First-principles data

With HSE, we obtain for indium at a substitutional site neighboring selenium at a substitutional site (In_{Si}–Se_{Si}) in Si (charge 0, spin 1/2, about C3v symmetry, nucleus: Si with 4 Si at 2.36 Å, 4.49 Å from the atom with the most spin, mean of 3 alike) (remark: probably depends on the cell's size; the isotropic part lacks core polarization) a Fermi-contact hyperfine coupling a for silicon-29 of -9.21 MHz and an anisotropic ²⁹Si hyperfine constant b (A∥ = a + 2b) of 0.05 MHz.

With HSE, we obtain for a phosphorus atom occupying a silicon lattice site neighboring a titanium atom occupying a silicon lattice site (P_{Si}–Ti_{Si}) in 4H-SiC (4H polytype, charge 0, spin 1/2, on the quasi-cubic site of Si and the quasi-cubic site of Si, about C1 symmetry, nucleus: Si with 4 C at 1.85 to 1.91 Å, 3.17 Å from the atom with the most spin) (remark: the isotropic part lacks core polarization) a Fermi-contact hyperfine coupling a for silicon-29 of -29.5 MHz and an anisotropic ²⁹Si hyperfine constant b (A∥ = a + 2b) of -1.18 MHz.

Calculations on a silver atom occupying a silicon lattice site (Ag_{Si}) in zincblende SiGe (an ordered alloy, charge 0, spin 1/2, about Cs symmetry, nucleus: Si with 4 Ge at 2.40 to 2.42 Å, 2.4 Å from the atom with the most spin, mean of 2 alike) with HSE (remark: not the lowest state that a search found; not HSE06's ground state; may be spin-contaminated; sensitive to the k-mesh; rough, as it's sensitive to the k-mesh; the isotropic part lacks core polarization) yield a Fermi-contact hyperfine coupling a for silicon-29 of 15.5 MHz and an anisotropic ²⁹Si hyperfine constant b (A∥ = a + 2b) of 2.36 MHz.

With HSE, we obtain for Re on Si's site in beta-Si3N4 (P63/m) (charge +2, spin 1/2, about Cs symmetry, nucleus: Si with 4 N at 1.70 to 1.78 Å, 3.03 Å from the atom with the most spin, mean of 2 alike) (remark: the isotropic part lacks core polarization) a Fermi-contact hyperfine coupling a for silicon-29 of -22.6 MHz and an anisotropic ²⁹Si hyperfine constant b (A∥ = a + 2b) of -2.50 MHz.

With r2SCAN on HSE06 geometries, we obtain for a fluorine atom occupying an oxygen lattice site neighboring a fluorine atom occupying an oxygen lattice site (F_{O}–F_{O}) in ZrSiO4 (I41/amd, no. 141) (charge +1, spin 1/2, about C2 symmetry, nucleus: Si with 4 O at 1.61 to 1.63 Å, 3.6 Å from the atom with the most spin, mean of 2 alike) (remark: this charge is never the stable one; the isotropic part lacks core polarization) a Fermi-contact hyperfine coupling a for silicon-29 of -0.36 MHz and an anisotropic ²⁹Si hyperfine constant b (A∥ = a + 2b) of -0.72 MHz.